| Crystal | Symmetry | Case | Functional | Remark | Result |
|---|---|---|---|---|---|
| W2SiS6 | Aem2 | - | r²SCAN+rVV10 | - | rigidity modulus 20 GPa; elastic modulus (E) 49 GPa |
| K2CuHgSiAs3 | Pm | - | HSE06 | - | calculated energy band gap 0.73 eV |
| CsW2(NO2)F14 | P-1 | - | BSE on r²SCAN | - | oxygen K-edge XANES linear dichroic signal 11.66 Mb; Bethe-Salpeter exciton binding energy E_b of the first O 1s absorption peak 8.1 eV |
| Li3LaAt6 | C2/m | wavelength: 193 | HSE06 | - | 193 nm refractive index calculated with the HSE06 hybrid functional 2.35; double refraction at 193 nm calculated from HSE06 hybrid-functional bands 0.379 |
| (SF3)(BF4) | Pnma | - | r2SCAN | - | density 2.44 g/cm³; energy relative to competing phases -33 meV per atom; cohesive energy (E_coh) 4.02 eV atom⁻¹ |
| HoCu3CrTi3O12 | P1 | - | r²SCAN+U | 4f moments left out | largest local moment 2.25 μB; saturation magnetic polarisation J_s 0.00 T; energy of the lowest non-ferromagnetic order relative to the ferromagnetic state -21 meV per magnetic atom |
| Cs2BeGeTe4 | C2/c | (001) surface | r²SCAN+rVV10 | - | E_vac − E_VBM 3.89 eV |
| LaCrO4 | P21/c | - | r²SCAN+U | - | volume per atom 13.7 Å^3/atom |
| HgZn2Sb3 | Pbca | - | r2SCAN | - | enthalpy of formation -0.02 eV atom⁻¹ |
| Mg14CdZnO16 | P4/mmm | - | HSE06 | - | calculated fundamental gap including spin–orbit effects 4.55 eV |
| Ga3Mo4Se10S | P3 | - | r²SCAN+rVV10 | - | enthalpy of formation -0.74 eV atom⁻¹ |
| Li3CuS8 | R-3 | - | r2SCAN | - | ρλ product 17.5 10⁻¹⁶ Ω m²; ρ_0λ along the optimal transport axis 17.4 10⁻¹⁶ Ω m²; ρ_0λ along the worst transport axis 17.5 10⁻¹⁶ Ω m²; current spin polarisation (positive for majority spin) 0.00 % |
| AgCuAl2S4 | I-42m | - | HSE06 | - | volume per atom 19.9 Å^3/atom |
| Hf2TiNb3O9N3 | P21 | - | HSEsol | - | total magnetic moment per atom 0.00 Bohr magnetons per atom |
| AuScO2 | R-3m | temperature: 300 | r2SCAN | - | lattice thermal conductivity along the c axis at 300 K (BTE, r2SCAN) 21.97 W/m-K |
| CuBe2GaTe4 | I-4 | - | DD-r²SCANH with spin-orbit coupling | - | calculated energy band gap 1.45 eV |